compound, space group, case, theory, remark, energy of formation [eV/atom]
Zr₂Sn, "I4/mcm, No. 140", -, OFR2, -, -0.5
LaAlWO6, P312, -, HSE06, -, -2.9
Ca₄HgTe₄S, "Immm, No. 71", -, HSE06, -, -1.5
Mo₂Ag₂CuAl₃, "P4mm, No. 99", -, SCAN, doubtful: it includes the strain energy of another functional's geometry, 0.1
kesterite CdCu₂GeSe₄, "I-4, No. 82", -, SOGGA, doubtful: it includes the strain energy of another functional's geometry, -0.3
HgZn4Se2Te3, R3m, -, SOGGA, doubtful: it includes the strain energy of another functional's geometry, -0.3
Mn₄Fe₈NiPt, "C2, No. 5", -, PBEsol, doubtful, 0.0
CoNiGe₂Si₂, "R3m, No. 160", -, PBEsol, -, -0.4
ZrTaFe3Co, R3m, -, r2SCAN, doubtful: it includes the strain energy of another functional's geometry, -0.1
Hf4NbFe5, P4/mmm, spins ferromagnetic, PBEsol, -, -0.3
Sr₂Mg₂ZnAu₃In₄, "Cm, No. 8", -, r2SCAN+rVV10, doubtful: it includes the strain energy of another functional's geometry, -0.5
Hf₂ZrSnO₈, "P-42m, No. 111", -, mBEEF, -, -3.2